Cs2Sn4Cl5Br5 [Cm], -2.4% uniaxial strain along [100] by PET-OMAD-S (machine-learned potential) -> elastic strain energy 1.673 meV/atom, uniaxial tensile stress (negative in compression) -0.734 GPa
Zr2SSe2Te, sheet, +2% biaxial strain in its plane by WC -> elastic strain energy 6.861 meV/atom, average in-plane stress (tensile positive) 1.411 N/m
SiO2 [C2221], +2% biaxial strain in the (001) plane, other dimensions held by DFT (PBE) -> elastic strain energy 2.539 meV/atom, mean biaxial stress (tension positive) 1.270 GPa
Ni2AgSn [No. 225], (110) plane strained biaxially by +1.2% by PET-OMat-S (machine-learned potential) -> elastic strain energy 2.610 meV/atom, mean biaxial stress (tension positive) 2.284 GPa
W3MoS4Se4 [No. 25], (010) plane strained biaxially by +1% by PET-OMat-S+D3(BJ) (machine-learned potential) -> elastic strain energy 2.875 meV/atom, mean biaxial stress (tension positive) 2.397 GPa
NaSr2SiI [P4mm], -2% uniaxial strain along [001] by DFT (PBEsol) -> elastic strain energy 1.614 meV/atom, uniaxial tensile stress (negative in compression) -0.564 GPa
Au3Ag2In2Bi3 [No. 12], under +4.5% shear between [100] and [010] by PET-OMat-S (machine-learned potential) -> elastic strain energy 1.388 meV/atom, tangential stress 0.337 GPa
Cu3Al [Pmmn], +1% biaxial strain in the (010) plane, other dimensions held by PET-OMat-S (machine-learned potential) -> elastic strain energy 2.199 meV/atom, mean biaxial stress (tension positive) 2.799 GPa
Zn5SSe3Te [Imm2], +3% biaxial strain in the (001) plane by PET-OMAD-S (machine-learned potential) -> elastic strain energy 9.119 meV/atom, mean biaxial stress (tension positive) 2.096 GPa
Pb8S7Se [No. 10], (001) plane strained biaxially by -1.5% by DFT (PBEsol) -> elastic strain energy 2.953 meV/atom, mean biaxial stress (tension positive) -1.123 GPa
RbSn2PCl6 [No. 123], (100) plane strained biaxially by -2.4% by MACE-MPA-0 (machine-learned potential) -> elastic strain energy 7.633 meV/atom, mean biaxial stress (tension positive) -1.649 GPa
CaHfO2F2 [No. 160], -0.8% [11-20] uniaxial strain by DFT (PBE) -> elastic strain energy 0.290 meV/atom, uniaxial tensile stress (negative in compression) -0.966 GPa